Computed values

Compound & System & Method & Remark & Integrated IR absorption intensity per cell, polarised along the surface normal [km/mol] \\
\hline
hydroxylated monoclinic HfO2(-111), with 2.3 terminal OH and 2.3 bridging OH per nm² & band of the umbrella of CH3 bonded to Si (3 modes per cell) at the reacting site after the step O-H* + SiMe3(NMe2) → O-SiMe3* + HNMe2, 1.3 nm² cell & rev-vdW-DF2 & not checked against measurements; the product may have lower forms & 11 \\